- Cd2 S2 Se3 Te1 Zn4 (C2): r2SCAN mean high-frequency relative permittivity 6.416, n_avg (long-wavelength limit, mean over directions) 2.533
- Ir1 O2 Pd1 (R-3m): HSE06 calculated VBM–CBM gap 0.00 eV
- elpasolite K₂LiAlH₆, (001) plane strained biaxially by -0.8%: PBEsol static dielectric constant 8.8
- Ag2 Au1 In1 (P4/mmm): r2SCAN cell volume per atom 18.4 Å^3/atom
- O (P4₂/mnm): HSEsol calculated VBM–CBM gap 3.83 eV
- C5 Si3 Ti2 (P3m1): r2SCAN (remark: without LO-TO splitting) ω_max(Γ) 870 cm⁻¹
- Hf1 In3 N4 (Pm-3m), (110) plane strained biaxially by +0.8%: rVV10 electronic density of states near the Fermi level (within about 0.2 eV) 0.279 states/eV per atom, E_strain 1.218 meV per atom, average in-plane stress (tensile positive) 1.996 GPa
- Cu5 Ni1 Sn2 (Amm2): PBEsol frequency of the lowest Γ-point optical mode (negative values denote imaginary frequencies) 84.98 cm⁻¹, e-ph coupling constant 0.313, electronic MFP λe (T = 300 K) 10.48 nm
- Ag2CoSn (P63/mmc): PBEsol frequency of the lowest Γ-point optical mode (negative values denote imaginary frequencies) -41.61 cm⁻¹
- C6 Ge2 Hf1 Ti3 (P3m1): vdW-DF (remark: doubtful: it includes the strain energy of another functional's geometry) formation energy from the elements -0.05 eV/atom
- GeSb2Te4 (R3m), +3% uniaxial strain along [11-20]: LDA frequency of the lowest Γ-point optical mode (negative values denote imaginary frequencies) 38.53 cm⁻¹
- Li3AgSn2O6 (P21): PBEsol formation energy from the elements -1.44 eV/atom